Calculated properties

Formula & Symmetry & Case & Method & Remark & Result & lab value \\
\hline
cesium hexachloroplatinate & Fm-3m & neutral cesium vacancy defect (Vac_{Cs}), 36 atoms per supercell & r²SCAN+D3(BJ) & - & total magnetization of the cell 1 Bohr magnetons; largest local spin magnetic moment μ_spin 0.090 Bohr magnetons & - \\
Ge11Si & P1 & indium-on-germanium substitution (In_{Ge}) (site 3 of 11), sublattice concentration 1/22 & DFT (PBEsol) & - & a 4.030 Å; lattice constant b 6.939 Å; unit cell dimension c 10.68 Å; mean distance between the dopant and its 4 nearest neighbours 2.560 Å; volume change per atom 1.740 % & - \\
Al3PAs2 & I-4m2 & neutral aluminum vacancy defect (Vac_{Al}) (next to 4 As), 30-atom simulation cell, with respect to the elemental phases & DFT-LDA & - & formation enthalpy 4.31 eV & - \\
Cs2SnBrClI4 & I4mm & - & r2SCAN meta-GGA & - & a 8.229 Å; unit cell dimension c 11.36 Å & - \\
akimotoite (magnesium metasilicate) & - & - & r2SCAN meta-GGA & - & calculated smallest valence-to-conduction band gap at the same k-point 7.492 eV & MgSiO3 (enstatite, Pbca): band gap 8.8 eV (300 K, normal-incidence specular reflectance) \\
MnZnSe2 & R3m & neutral zinc vacancy defect (Vac_{Zn}), 28 atoms per supercell & DFT (PBEsol) & not the ground state & calculated HOMO-LUMO energy gap ΔE_HL 0.000 eV & - \\
chromium dioxide & - & (001)-oriented slab, around 7 angstroms thick, outermost oxygen swapped out for sulfur & DFT (PBE) & - & density of states N(E) averaged over approximately E_F ± 0.2 eV 0.332 states/eV per atom; spin polarization ratio near the Fermi energy 99.54 %; largest local spin magnetic moment μ_spin 2.731 Bohr magnetons & - \\
Ge5Si(100) & Imm2 & film thickness: 4.0 Å, termination: H & DFT-LDA & - & surface formation energy with respect to the bulk and H2 molecules 0.121 J/m2 & - \\
Mo2SSe3 & P3m1 & - & PBE+D3(BJ) & - & a 3.246 Å; unit cell dimension c 12.57 Å & - \\
silver perrhenate & I41/a & neutral silver vacancy defect (Vac_{Ag}), 48 atoms per supercell & SCAN & - & calculated largest gap near E_F 2.470 eV; calculated HOMO-LUMO energy gap ΔE_HL 0.000 eV & - \\
cristobalite-type germanium dioxide(001) & P41212 & film 9.1 angstroms in thickness & SCAN & - & EA 6.24 eV & - \\
AlIn3SbAs3 & R3m & neutral Al-on-In antisite, 32-atom cell & DFT (PBEsol) & - & mean radial displacement of the defect's first coordination shell (positive outward) -0.136 Å; maximum change in position of a host atom 0.147 Å & - \\
PtSiSe2TeS & Cm & nanosheet, 2-layer-thick film & rev-vdW-DF2 & - & cleavage energy 0.41 J/m2 & - \\
Ge6SeTe5 & Cm & - & r2SCAN meta-GGA & - & a 7.743 Å; lattice constant b 4.149 Å; unit cell dimension c 20.42 Å & - \\
tetragonal zirconium oxysulfide(100) & - & film 5.4 angstroms in thickness & HSE06@PBE & - & calculated energy band gap 2.72 eV & - \\
CrTaN2(010) & Cm & film 4.1 angstroms in thickness & DFT (PBEsol) & not the ground state & surface energy γ 1.68 J/m2 & - \\